Computed values

| Compound | Case | Method | Remark | Shortest bond from adsorbate N to surface W [Å] | Largest Zr-N bond length change, adsorbed minus free molecule [Å] | Largest C-H bond length change, adsorbed minus free molecule [Å] | Largest C-N bond length change, adsorbed minus free molecule [Å] |
|---|---|---|---|---|---|---|---|
| Zr(NMe2)4 adsorbed on bare W(110) | molecularly adsorbed at 0.88 per nm² | r2SCAN+rVV10 | at best metastable, as a reacted form is lower in r2SCAN+rVV10 | 2.27 | 0.155 | 0.029 | 0.028 |